Calculated properties

Crystal	Symmetry	Case	Method	Remark	Result
cubic gallium monophosphide	-	tantalum-on-gallium substitution, net spin moment: 2 μB for charge 0, 1 μB for charge -1	DD-r2SCAN	the spin is unsure; from an extrapolated curve; such barriers missed their lab check, and real ones can be far lower	classical electron-capture energy barrier from the crossing of the configuration-coordinate curves, initial charge 0 0.01 eV
β-carborundum	-	nitrogen interstitial, net spin moment: 1 μB for charge 0, 0 μB for charge -1	r²SCAN	the carrier changes its orbital on the way; one charge would lose its carrier to a band; such barriers missed their lab check, and real ones can be far lower	classical electron-capture energy barrier from the crossing of the configuration-coordinate curves, initial charge 0 0.42 eV
wurtzite gallium mononitride	-	missing nitrogen atom complexed with a beryllium-on-gallium substitution, net spin moment: 0 μB for charge +2, 1 μB for charge +1	HISS	one charge is never the lowest (negative U); from an extrapolated curve; such barriers missed their lab check, and real ones can be far lower	classical electron-capture energy barrier from the crossing of the configuration-coordinate curves, initial charge +2 0.49 eV
baddeleyite-type hafnium dioxide	-	hydrogen interstitial complexed with a calcium-on-hafnium substitution, spin-polarized, total moment 1 μB at charge state -2 and 0 μB at charge state -3, not the lowest-energy structure but a metastable one at charge state -2	HISS	one charge is never the lowest (negative U); the pair isn't bound at some charges; the host also self-traps holes; from an extrapolated curve; such barriers missed their lab check, and real ones can be far lower	classical barrier to hole trapping by the defect in charge state -3, from configuration-coordinate curves 0.83 eV
α-aluminium oxide	-	hydrogen interstitial complexed with a gallium-on-aluminum substitution, spin-polarized, total moment 0 μB at charge state +1 and 1 μB at charge state 0, not the lowest-energy structure but a metastable one at charge state 0	HSE	one charge is never the lowest (negative U); from an extrapolated curve; such barriers missed their lab check, and real ones can be far lower	classical electron-capture energy barrier from the crossing of the configuration-coordinate curves, initial charge +1 0.06 eV; nonradiative electron capture barrier in the Marcus approximation, charge state +1 before capture 0.06 eV
wurtzite zinc monoxide	P6₃mc, hexagonal	phosphorus-on-oxygen substitution, spin-polarized, total moment 0 μB at charge state +3 and 1 μB at charge state +2, not the lowest-energy structure but a metastable one at charge state +3	HSE	the same atoms are lower as another defect; a lower electronic state was found; it has rearranged away from the named sites; one charge is never the lowest (negative U); one vibration describes it poorly; from an extrapolated curve; such barriers missed their lab check, and real ones can be far lower	classical electron-capture energy barrier from the crossing of the configuration-coordinate curves, initial charge +3 0.96 eV; nonradiative electron capture barrier in the Marcus approximation, charge state +3 before capture 0.30 eV; Eb (Marcus), hole capture, q = +2 0.00 eV
indium gallium zinc oxide	P2/m, monoclinic	zinc-on-gallium antisite defect complexed with a tin-on-indium substitution, cation-ordered structure, In site coordinated by 6 O, average distance 2.19 Å, total magnetic moment 1 μB for q = +1 and 0 μB for q = 0	r²SCAN	one charge would lose its carrier to a band; such barriers missed their lab check, and real ones can be far lower	classical electron-capture energy barrier from the crossing of the configuration-coordinate curves, initial charge +1 1.15 eV
beta-gallia	C2/m, monoclinic	sodium-on-gallium substitution, on Ga bonded to 6 O at 2.00 Å on average, magnetization 1 μB per cell at charge -1 and 0 μB per cell at charge -2	DD-r2SCAN	the host also self-traps holes; from an extrapolated curve; such barriers missed their lab check, and real ones can be far lower	classical barrier to hole trapping by the defect in charge state -2, from configuration-coordinate curves 0.25 eV
periclase (magnesium monoxide)	-	technetium-on-magnesium substitution, net spin moment: 1 μB for charge 0, 0 μB for charge -1	HISS	the carrier changes its orbital on the way; such barriers missed their lab check, and real ones can be far lower	classical electron-capture energy barrier from the crossing of the configuration-coordinate curves, initial charge 0 0.07 eV; nonradiative electron capture barrier in the Marcus approximation, charge state 0 before capture 0.07 eV
low quartz (silicon(IV) oxide)	-	hydrogen interstitial complexed with a nitrogen-on-oxygen substitution, spin-polarized, total moment 1 μB at charge state -1 and 0 μB at charge state -2, not the lowest-energy structure but a metastable one at charge state -2	HISS	one charge is never the lowest (negative U); the pair isn't bound at some charges; the carrier changes its orbital on the way; one vibration describes it poorly; such barriers missed their lab check, and real ones can be far lower	classical electron-capture energy barrier from the crossing of the configuration-coordinate curves, initial charge -1 0.64 eV
rutile (titanium(IV) oxide)	-	rhenium-on-titanium substitution, net spin moment: 0 μB for charge +3, 1 μB for charge +2	HSE	depends on the cell's size; the host also self-traps holes; such barriers missed their lab check, and real ones can be far lower	classical barrier to hole trapping by the defect in charge state +2, from configuration-coordinate curves 0.20 eV; Eb (Marcus), hole capture, q = +2 0.21 eV
rutile germanium oxide	-	iron-on-germanium substitution, spin-polarized, total moment 2 μB at charge state 0 and 3 μB at charge state -1, not the lowest-energy structure but a metastable one at charge state -1	r²SCAN	a lower electronic state was found; such barriers missed their lab check, and real ones can be far lower	classical electron-capture energy barrier from the crossing of the configuration-coordinate curves, initial charge 0 0.01 eV; nonradiative electron capture barrier in the Marcus approximation, charge state 0 before capture 0.00 eV; classical barrier to hole trapping by the defect in charge state -1, from configuration-coordinate curves 0.15 eV; Eb (Marcus), hole capture, q = -1 0.12 eV
ordered Hf₀.₅Zr₀.₅O₂	Pc, monoclinic	zirconium–oxygen divacancy, O site, 1 Hf + 2 Zr neighbours at a mean 2.11 Å, net moment 1 μB at charge -1 and 0 μB at charge -2	HISS	one charge is never the lowest (negative U); the host also self-traps holes; from an extrapolated curve; such barriers missed their lab check, and real ones can be far lower	classical barrier to hole trapping by the defect in charge state -2, from configuration-coordinate curves 0.04 eV
diamond cubic elemental silicon	Fd-3m, cubic	cadmium substitutional, net spin moment: 1 μB for charge -1, 0 μB for charge -2	HSE	the carrier changes its orbital on the way; such barriers missed their lab check, and real ones can be far lower	classical electron-capture energy barrier from the crossing of the configuration-coordinate curves, initial charge -1 0.06 eV; nonradiative electron capture barrier in the Marcus approximation, charge state -1 before capture 0.07 eV; Eb (Marcus), hole capture, q = -2 0.86 eV
BN	F-43m	Mg on B's site, net spin 1 μB at charge 0 and 0 μB at charge -1	r²SCAN	depends on the cell's size; from an extrapolated curve; such barriers missed their lab check, and real ones can be far lower	classical barrier to hole trapping by the defect in charge state -1, from configuration-coordinate curves 0.04 eV
cubic diamond (carbon)	-	indium substitutional, net spin moment: 2 μB for charge +1, 1 μB for charge 0	HISS	the carrier changes its orbital on the way; from an extrapolated curve; such barriers missed their lab check, and real ones can be far lower	classical barrier to hole trapping by the defect in charge state 0, from configuration-coordinate curves 0.71 eV